Calculated properties

## HCOOH* → COOH* + H* on Ir(111) with 2.5 Me-amd per nm², 1.61 nm² cell, Me-amd: N,N'-dimethylacetamidinate
harmonic transition-state theory on RPBE//rev-vdW-DF2 results
log10 k_fwd (s⁻¹) at 200 °C: 1.8
log10 k_fwd (s⁻¹) at 300 °C: 3.4
log10 k_fwd (s⁻¹) at 400 °C: 4.6
log₁₀(k_−1/s⁻¹), reverse step, per site with θ = 1 for each reacting adsorbate, T = 300 °C: 5.2

## CH₃CH₂OH* → CH₃CHOH* + H* on Ru(0001) precovered with 5.9 CH₃/nm², supercell area of 1.02 nm²
harmonic transition-state theory on optB88-vdW//rev-vdW-DF2 results
remark: the same calculation in rev-vdW-DF2 missed its lab check on clean surfaces' barriers
log10 k_fwd (s⁻¹) at 200 °C: 3.2
log10 k_fwd (s⁻¹) at 300 °C: 4.8
log10 k_fwd (s⁻¹) at 400 °C: 5.9
log₁₀(k_−1/s⁻¹), reverse step, per site with θ = 1 for each reacting adsorbate, T = 300 °C: 5.1
log10(sr) at 300 °C, with sr the reactive sticking coefficient without blocking by the layer: -6.2